crystal	space group	theory	density [g/cm3]	mean nearest-neighbour distance [Å]	lattice constant a [Å]	mean distance d_avg of the 4 nearest atoms from the Si site [Å]
BeSiB	F-43m	r²SCAN	2.712	2.120	4.896	2.120